Calculated properties

Within DFT (PBEsol), SrFeBi2O6 (space group R3) (+1% uniaxial strain along [0001]) is found to have a largest local magnetic moment (spin contribution) of 3.735 μB, an energy difference ΔE with respect to the unstrained lattice of 0.281 meV per atom and a uniaxial stress (tension positive) of 0.748 GPa.
Within HSEsol, NiCu2Al4 (space group Cmmm) is found to have a N(E) within ~0.2 eV of EF of 0.155 states/eV per atom, a ν_VRH of 0.225, a polycrystalline longitudinal elastic wave velocity vl of 6.987 km s⁻¹, a speed of sound (shear waves, polycrystal) of 4.162 km s⁻¹ and a Debye temperature derived from elastic moduli of 575.8 K.
Nb3W7 (space group C2/m) was studied in PET-MAD-S 1.6 (machine-learned potential), where its heat of formation equals -0.03 eV atom⁻¹.
Na2SrBe2F8 (space group R-3m) was studied in PET-MAD-S 1.6 (machine-learned potential), where its heat of formation equals -3.58 eV atom⁻¹.